- amorphous InGaZnO$_{4}$ with a low mass density of 5.53 g cm⁻³, O atom (bonded to 2 In and 2 Zn at 2.01 to 2.16 Å), non-defective cell, melt-quench realization 1: r2SCAN (remark: such values missed their lab check; a learned potential made the glass) ¹⁷O C_Q -3.71 MHz, η (EFG) 0.70
- a-In-Ga-Zn-O (In:Ga:Zn = 10:1:1) containing an O_i defect, at a site where it rests at charge 0 as a peroxide ion, with O bonded to In at 2.29 Å, In at 2.37 Å, and O bonded to Zn at 2.07 Å, In at 2.18 Å, In at 2.30 Å, Fermi level at the conduction band minimum, against ½O2: HSE06 (remark: a learned potential made the glass; not checked against measurements, and a related check on crystals missed; one site in one model) E^f (q = 0) 1.13 eV, E^f (q = -2) -0.16 eV
- one Sn atom on free-standing monolayer 1H-WS2 with one S vacancy in the upper face, at the transition state for passing through: r2SCAN+rVV10 out-of-plane position relative to the sheet centre plane -1.27 Å, net Bader charge of Sn 0.72 e, μ_Sn (Hirshfeld) 0.02 μB, net magnetic moment (spin) 0 μB, nearest-neighbour Sn–S distance 2.23 Å, nearest-neighbour Sn–W distance 2.45 Å
- N vacancy with added F near the interface of Al2O3 on GaN(0001), Ga-face GaN(0001)/Al$_{2}$O$_{3}$, interface no. 1, 1.5 Å on the GaN side: HSE06 (remark: one site in one model; shallow levels aren't counted) thermodynamically stable charge state for E$_{F}$ at the GaN valence band maximum 2 e, thermodynamically stable charge state at E$_{F}$ = E$_{CBM}$ in GaN 0.00 e
- a-Al$_{2}$O$_{3}$ with an OH site density of 7.2 sites/nm², reaction O-[C3H9Si]* + MoCp2H2 → O-MoH(C5H5)2* + [C3H9Si]H (MoCp2H2 = bis(cyclopentadienyl)dihydridomolybdenum) at a full inhibitor layer of (dimethylamino)trimethylsilane (bound by SiMe3(NMe2) + H* → SiC3H9* + C2H7N; 2.7 per nm²), less one molecule per cell,, surface cell area 1.11 nm²: optB88-vdW//r2SCAN+rVV10 (remark: not checked against measurements; from a constrained structure, not a true saddle; one patch of a glass that a learned potential made; the slab has a lower form) energy of the transition state with respect to the separated reactants 2.08 eV, barrier height measured from the adsorbed state 3.17 eV
- a-InGaZnO (In:Ga:Zn = 1:3:2), Ga atom (bonded to 4 O; 2.80 Å from the defect) at interstitial H (charge -1; as a hydroxyl; nearest metals Ga at 2.3 Å, Zn at 2.5 Å, Ga at 2.8 Å, Zn at 2.8 Å and Ga at 2.9 Å): r2SCAN (remark: such values missed their lab check; a learned potential made the glass; metals trap two of the electrons, and in HSE06 such forms are almost never as stable as charge +1; the sign means little, as η is near 1) quadrupole interaction constant C_Q of the ⁷¹Ga nucleus 22.3 MHz, η (EFG) 0.90
- monoclinic hafnium(IV) oxide, point defect Mo$_\text{i}$, charge +2, spin 1, about Ci symmetry, nucleus: O with 4 Hf at 2.18 to 2.44 Å and 1 Mo at 2.37 Å, 2.37 Å from the atom with the most spin, mean of 2 alike: HSE06 (remark: the ground state is unsure) ¹⁷O Fermi contact term 0.92 MHz, axial component of the ¹⁷O hyperfine tensor, (A∥ − A$_{iso}$)/2 1.02 MHz, electric quadrupole interaction constant eQV_zz/h of O-17 -3.30 MHz, quadrupole asymmetry parameter 0.49, integrated spin magnetization in the atom's Voronoi volume 0.014 electrons, p contribution to the site's PAW-sphere spin magnetisation -0.004 electrons
- SiH$_{3}$ adsorbed on the bare (110) facet of Mo, coverage 0.89 per nm², reacted: split into SiH (on Mo) and 2 × H (on Mo), 2 Si-H bonds opened: rev-vdW-DF2 (remark: the same calculation in r2SCAN+rVV10 missed its lab check; other products may be lower) energy of reactive adsorption from the gas phase, negative for exothermic adsorption -4.57 eV